With PBE, we obtain for the (010) surface plane of VCoSi (Pnma, no. 62) (3.6 Å film) a mean distance to the nearest neighbour of 2.249 Å, a distance between the film's outermost nuclei of 2.370 Å and a shortest distance between two atoms of 2.217 Å.
Calculations on Ga4P2SbAs (I-4, no. 82) with GFN1-xTB (tight binding) yield a volume of 24 Å³ per atom.